First-principles data

crystal & space group & system & theory & remark & specific surface energy [J m⁻²] \\
\hline
lanthanum trialuminide (LaAl$_3$) & Cmcm, orthorhombic & (111) surface plane & DFT (r2SCAN) & - & 1.07 \\
Ti$_2$Ir & I4/mmm, tetragonal & (102) surface plane & DFT (r2SCAN) & - & 2.48 \\
CuP$_{15}$ & P$\bar{1}$, triclinic & (02$\bar{1}$) surface plane & DFT (r2SCAN) & - & 0.14 \\
TiVP$_4$ & Cm, monoclinic & (20$\bar{1}$) surface plane & DFT (r2SCAN) & - & 1.01 \\
AgTiTaO$_5$ & C2/m, monoclinic & (010) surface plane & DFT (r2SCAN) & - & 0.70 \\
Mg$_2$ZnWN$_4$ & Pmn2$_1$, orthorhombic & (110) surface plane & r2SCAN+rVV10 & - & 1.36 \\
SrPdIn$_2$ & Cmcm, orthorhombic & (112) surface plane & DFT (r2SCAN) & - & 0.78 \\
MgSO3 & R-3 & (02-21) surface & DFT (r2SCAN) & - & 0.51 \\
Sc$_5$Hg$_2$B$_8$ & Immm, orthorhombic & (001) surface plane & DFT (r2SCAN) & - & 0.71 \\
RbCuZrS3 & P21/m & (101) surface & DFT (r2SCAN) & - & 0.42 \\
Ir4GeSb3 & P21/m & (016) surface & DFT (r2SCAN) & - & 1.23 \\
MgZr$_4$O$_9$ & C2/m, monoclinic & (201) surface plane & DFT (r2SCAN) & may be polar & 1.36 \\
Zr$_5$O$_6$S$_4$ & I4/mmm, tetragonal & (103) surface plane & DFT (r2SCAN) & - & 1.09 \\
Zn3BeTe4 & P-43m & (110) surface & r2SCAN+rVV10 & - & 0.46 \\
KBa$_6$CaBi$_3$Te$_3$ & R3, rhombohedral & (13$\bar{4}$1) surface plane & r2SCAN+rVV10 & - & 0.59 \\
LaCu4Ag & F-43m & (100) surface & DFT (r2SCAN) & - & 1.27 \\
PaOI$_3$ & Cmcm, orthorhombic & (001) surface plane & r2SCAN+rVV10 & - & 0.18 \\
zinc tantalate (ZnTa$_2$O$_6$) & C2, monoclinic & (001) surface plane & DFT (PBEsol) & - & 0.54 \\
CdSc$_4$Hf(AsO$_4$)$_6$ & C2, monoclinic & (010) surface plane & DFT (r2SCAN) & - & 0.70 \\
Co$_3$Be$_2$Si & P$\bar{3}$m1, trigonal & (11$\bar{2}$0) surface plane, NM calculation & DFT (r2SCAN) & - & 2.95 \\
BaSrSn$_2$Se$_4$ & P2, monoclinic & (101) surface plane & r2SCAN+rVV10 & - & 0.31 \\
AlO₃Ti (111) surface & P1̄, #2 & - & DFT (r2SCAN) & - & 1.32 \\
CaMg$_7$O$_8$ & Fm$\bar{3}$m, cubic & (100) surface plane & DFT (r2SCAN) & - & 0.94 \\
Ag$_2$SiTe$_3$ & Cc, monoclinic & (110) surface plane & DFT (r2SCAN) & - & 0.23 \\